{"compound": "I-42d MgGeP2(110) on I-42d ZnSiAs2(110)", "method": "r2SCAN+rVV10", "work of separation (WoS) [J/m²]": 1.88, "shortest interatomic distance across the interface [angstrom]": 2.24, "interface dipole [eV]": -0.30}
{"compound": "NbN(10-10) [P-6m2] grown on ZrN(100) [Fm-3m]", "method": "r2SCAN+rVV10", "work of interfacial separation [J/m²]": 2.25, "shortest interatomic distance across the interface [angstrom]": 2.24, "V_CPD [eV]": 3.48}
{"compound": "Y2Si2O7(110) [C2/m] grown on Ba2NF(0001) [R-3m]", "method": "r2SCAN+rVV10", "work of interfacial separation [J/m²]": 1.18, "shortest interatomic distance across the interface [angstrom]": 2.16, "interface dipole [eV]": 0.27}
{"compound": "Ni(111)/ZrO2(−111) (baddeleyite type)", "method": "r2SCAN+rVV10", "remark": "this method failed a lab check: a work of adhesion's change between two substrates", "work of separation (WoS) [J/m²]": 1.50, "work of adhesion (limited to the metal's work of cohesion) [J/m²]": 1.50, "contact angle [degrees]": 113, "experiment": "Ni on ZrO2: work of adhesion 0.9 J/m² (liquid metal)"}
{"compound": "LaYO3(100) [Pnma] grown on PbZrO3(100) [Pbam]", "method": "r2SCAN+rVV10", "work of interfacial separation [J/m²]": 0.97, "shortest interatomic distance across the interface [angstrom]": 2.11, "interface dipole [eV]": -0.75}
{"compound": "Pm-3n Nb3Te(100) on Pnma Sb2Se3(100)", "method": "r2SCAN+rVV10", "remark": "this method failed a lab check: work of separation", "work of interfacial separation [J/m²]": 2.27}
{"compound": "I4/m Ga2Te5(121) on Pbam PbZrO3(001)", "method": "r2SCAN+rVV10", "work of interfacial separation [J/m²]": 0.71, "shortest interatomic distance across the interface [angstrom]": 1.87, "interface dipole [eV]": 0.99}
{"compound": "CuAu(101)/TaN(001) (rock salt type)", "method": "r2SCAN+rVV10", "work of separation (WoS) [J/m²]": 2.24, "work of adhesion (limited to the metal's work of cohesion) [J/m²]": 2.24, "contact angle [degrees]": 54, "film–substrate separation [angstrom]": 2.57}
{"compound": "I4/mcm KInTe2(100) on P-3m1 Ge2Sb2Te5(0001)", "method": "r2SCAN+rVV10", "work of interfacial separation [J/m²]": 0.22, "shortest interatomic distance across the interface [angstrom]": 3.67, "interface dipole [eV]": -0.01}
{"compound": "MgPd(110) [Pm-3m] grown on AgGaS2(110) [I-42d]", "method": "r2SCAN+rVV10", "remark": "this method failed a lab check: work of separation", "work of interfacial separation [J/m²]": 1.36}
{"compound": "ZnTe(110) [F-43m] grown on InI(010) [Cmcm]", "method": "r2SCAN+rVV10", "work of interfacial separation [J/m²]": 0.22, "shortest interatomic distance across the interface [angstrom]": 2.74, "interface dipole [eV]": 0.35}
{"compound": "V3Sn(110) [Pm-3n] grown on Fe(110) [Im-3m]", "method": "r2SCAN+rVV10", "work of interfacial separation [J/m²]": 5.58, "shortest interatomic distance across the interface [angstrom]": 2.26, "V_CPD [eV]": -1.19}
{"compound": "Pd(001)/B-terminated CuAl2-type Mo2B(001)", "method": "r2SCAN+rVV10", "work of separation (WoS) [J/m²]": 4.51, "work of adhesion (limited to the metal's work of cohesion) [J/m²]": 4.20, "contact angle [degrees]": 0, "film–substrate separation [angstrom]": 1.27}
{"compound": "VB2(10-11) [P6/mmm] grown on Si3N4(10-10) [P6_3/m]", "method": "r2SCAN+rVV10", "remark": "this method failed a lab check: work of separation", "work of interfacial separation [J/m²]": 2.96}
{"compound": "Pb(001)/δ-MoN-type MoN(10−11)", "method": "r2SCAN+rVV10", "work of separation (WoS) [J/m²]": 1.62, "work of adhesion (limited to the metal's work of cohesion) [J/m²]": 0.93, "contact angle [degrees]": 0, "film–substrate separation [angstrom]": 2.15}
{"compound": "ScAl3(110) [Pm-3m] grown on Zn2SnO4(001) [Imma] [spinel (100)]", "method": "r2SCAN+rVV10", "remark": "this method failed a lab check: work of separation", "work of interfacial separation [J/m²]": 3.02}